Computed values

crystal & symmetry & method & result \\
\hline
triclinic AgCu7 & No. 2 & DFT-r2SCAN & copper 3d density of states at the Fermi energy per eV per copper atom 0.094; silver 4d density of states at the Fermi energy per eV per silver atom 0.053 \\
trigonal Ti9C2O4 & No. 165 & DFT-r2SCAN & titanium 3d density of states at the Fermi energy per eV per titanium atom 0.64; carbon 2p density of states at the Fermi energy per eV per carbon atom 0.083; oxygen 2p density of states at the Fermi energy per eV per oxygen atom 0.076 \\
orthorhombic GaZn5Pt6 & No. 71 & DFT-r2SCAN & platinum 5d density of states at the Fermi energy per eV per platinum atom 0.13; zinc 3d density of states at the Fermi energy per eV per zinc atom 0.007; gallium 4s density of states at the Fermi energy per eV per gallium atom 0.059; gallium 4p density of states at the Fermi energy per eV per gallium atom 0.23 \\
tetragonal BiPd5Mg & No. 123 & DFT-r2SCAN & palladium 4d density of states at the Fermi energy per eV per palladium atom 0.31; bismuth 6s density of states at the Fermi energy per eV per bismuth atom 0.040; bismuth 6p density of states at the Fermi energy per eV per bismuth atom 0.37 \\
Ca3PdAg & P21/c & DFT-r2SCAN & calcium 3d density of states at the Fermi energy per eV per calcium atom 0.45; palladium 4d density of states at the Fermi energy per eV per palladium atom 0.080; silver 4d density of states at the Fermi energy per eV per silver atom 0.023 \\
Rh3PtSi2 & Pmc21 & DFT-r2SCAN & rhodium 4d density of states at the Fermi energy per eV per rhodium atom 0.81; platinum 5d density of states at the Fermi energy per eV per platinum atom 0.43; silicon 3p density of states at the Fermi energy per eV per silicon atom 0.22 \\
C14 Laves phase Mg2Eu & - & DFT-r2SCAN & europium 5d density of states at the Fermi energy per eV per europium atom 0.94; europium 4f density of states at the Fermi energy per eV per europium atom 0.29 \\
tetragonal GaZn3La2Ge4 & No. 115 & DFT-r2SCAN & germanium 4p density of states at the Fermi energy per eV per germanium atom 0.22 \\
orthorhombic InAu3La2 & No. 69 & DFT-r2SCAN & lanthanum 5d density of states at the Fermi energy per eV per lanthanum atom 0.94; lanthanum 4f density of states at the Fermi energy per eV per lanthanum atom 0.14; gold 5d density of states at the Fermi energy per eV per gold atom 0.065; indium 5s density of states at the Fermi energy per eV per indium atom 0.041; indium 5p density of states at the Fermi energy per eV per indium atom 0.81 \\
tetragonal Pd9ZrCa2 & No. 123 & DFT-r2SCAN & calcium 3d density of states at the Fermi energy per eV per calcium atom 0.26; zirconium 4d density of states at the Fermi energy per eV per zirconium atom 0.48; palladium 4d density of states at the Fermi energy per eV per palladium atom 0.39 \\
orthorhombic Ir3VMg2 & No. 65 & DFT-r2SCAN & vanadium 3d density of states at the Fermi energy per eV per vanadium atom 0.76; iridium 5d density of states at the Fermi energy per eV per iridium atom 0.16 \\
tetragonal Ni5Co4 & No. 139 & DFT-r2SCAN & cobalt 3d density of states at the Fermi energy per eV per cobalt atom 0.99; nickel 3d density of states at the Fermi energy per eV per nickel atom 0.72 \\
cubic PtBiSe & No. 198 & DFT-r2SCAN & bismuth 6s density of states at the Fermi energy per eV per bismuth atom 0.097; bismuth 6p density of states at the Fermi energy per eV per bismuth atom 0.22; platinum 5d density of states at the Fermi energy per eV per platinum atom 0.54; selenium 4p density of states at the Fermi energy per eV per selenium atom 0.47 \\
monoclinic GaAgBa & No. 12 & DFT-r2SCAN & barium 5d density of states at the Fermi energy per eV per barium atom 0.47; silver 4d density of states at the Fermi energy per eV per silver atom 0.039; gallium 4s density of states at the Fermi energy per eV per gallium atom 0.033; gallium 4p density of states at the Fermi energy per eV per gallium atom 0.51 \\
orthorhombic Cu4CaBa2O8 & No. 65 & DFT-r2SCAN & barium 5d density of states at the Fermi energy per eV per barium atom 0.015; calcium 3d density of states at the Fermi energy per eV per calcium atom 0.007; copper 3d density of states at the Fermi energy per eV per copper atom 0.37; oxygen 2p density of states at the Fermi energy per eV per oxygen atom 0.19 \\
HfAu2 & I4/mmm & DFT-r2SCAN & hafnium 5d density of states at the Fermi energy per eV per hafnium atom 0.77; gold 5d density of states at the Fermi energy per eV per gold atom 0.076 \\
orthorhombic GaCuIrCa2 & No. 44 & DFT-r2SCAN & calcium 3d density of states at the Fermi energy per eV per calcium atom 0.25; iridium 5d density of states at the Fermi energy per eV per iridium atom 0.42; copper 3d density of states at the Fermi energy per eV per copper atom 0.072; gallium 4s density of states at the Fermi energy per eV per gallium atom 0.045; gallium 4p density of states at the Fermi energy per eV per gallium atom 0.66 \\
cubic Pd3K4CsF12 & No. 204 & DFT-r2SCAN & palladium 4d density of states at the Fermi energy per eV per palladium atom 2.71; fluorine 2p density of states at the Fermi energy per eV per fluorine atom 0.18 \\
monoclinic Ga2Mn4Ca5SrO16 & No. 6 & r²SCAN+U & strontium 4d density of states at the Fermi energy per eV per strontium atom 0.004; calcium 3d density of states at the Fermi energy per eV per calcium atom 0.004; manganese 3d density of states at the Fermi energy per eV per manganese atom 0.37; gallium 4s density of states at the Fermi energy per eV per gallium atom 0.004; gallium 4p density of states at the Fermi energy per eV per gallium atom 0.009; oxygen 2p density of states at the Fermi energy per eV per oxygen atom 0.063 \\
monoclinic Cr2In2MnS6 & No. 12 & DFT-r2SCAN & manganese 3d density of states at the Fermi energy per eV per manganese atom 0.029; indium 5s density of states at the Fermi energy per eV per indium atom 0.082; indium 5p density of states at the Fermi energy per eV per indium atom 0.034; chromium 3d density of states at the Fermi energy per eV per chromium atom 0.24; sulfur 3p density of states at the Fermi energy per eV per sulfur atom 0.049 \\
cubic RhRuScSi & No. 216 & DFT-r2SCAN & scandium 3d density of states at the Fermi energy per eV per scandium atom 0.036; ruthenium 4d density of states at the Fermi energy per eV per ruthenium atom 0.14; rhodium 4d density of states at the Fermi energy per eV per rhodium atom 0.096; silicon 3p density of states at the Fermi energy per eV per silicon atom 0.018 \\
tetragonal Al4Ga3InCa2 & No. 115 & DFT-r2SCAN & calcium 3d density of states at the Fermi energy per eV per calcium atom 0.19; indium 5s density of states at the Fermi energy per eV per indium atom 0.062; indium 5p density of states at the Fermi energy per eV per indium atom 0.17; gallium 4s density of states at the Fermi energy per eV per gallium atom 0.066; gallium 4p density of states at the Fermi energy per eV per gallium atom 0.21; aluminum 3p density of states at the Fermi energy per eV per aluminum atom 0.17 \\
SrZnP & Pnma & DFT-r2SCAN & strontium 4d density of states at the Fermi energy per eV per strontium atom 0.26; zinc 3d density of states at the Fermi energy per eV per zinc atom 0.015; phosphorus 3p density of states at the Fermi energy per eV per phosphorus atom 0.56 \\
tetragonal Zn11Ba & No. 141 & DFT-r2SCAN & barium 5d density of states at the Fermi energy per eV per barium atom 0.49; zinc 3d density of states at the Fermi energy per eV per zinc atom 0.004 \\